DFT results

As1 Cs1 P1 Ru2 (space group Cmcm, orthorhombic) | hybrid DFT (HSE06) | computed energy gap 0.00 eV
Al16 Hf3 Ir2 Ti1 (space group I4mm, tetragonal) | hybrid DFT (HSE06) | computed energy gap 0.00 eV
Al1 In2 N2 Sb1 (space group Cm, monoclinic) | DFT (LDA) | computed energy gap 0.00 eV
wurtzite CdO | hybrid DFT (HSE06) | computed energy gap 1.11 eV; vs expt.: CdO (Fm-3m): optical gap = 2.1 eV (mostly optical data, may exceed electronic gap)
(11-20) C2 N2 Nb3 Ta1 surface (space group P-6m2, hexagonal), d_slab = 7.5 Å | hybrid DFT (HSE06) | computed energy gap 0.00 eV
Ag1 As4 Au1 In2 (space group P-1, triclinic) | DFT (PBEsol) | computed energy gap 0.00 eV
(101) Al8 Ru1 surface (space group I4/mmm, tetragonal), d_slab = 14.2 Å | HSE12s | computed energy gap 0.00 eV
(100) In1 Pu2 Rh2 surface (space group P4/mbm, tetragonal), d_slab = 11.1 Å | DFT (PBEsol) | computed energy gap 0.00 eV
Y4N2STe2 (space group C2/m) | DFT (PBEsol) | computed energy gap 0.63 eV
Br6 Ca1 Cs1 In1 (space group P312, trigonal) | DFT (r2SCAN) | computed energy gap 3.42 eV
Nb3 Pt12 Ta1 (space group Fmm2, orthorhombic) | hybrid DFT (HSE06) | computed energy gap 0.00 eV
Mg1 Pb2 S2 Se1 (space group P3m1, trigonal) | hybrid DFT (HSE06) | computed energy gap 0.97 eV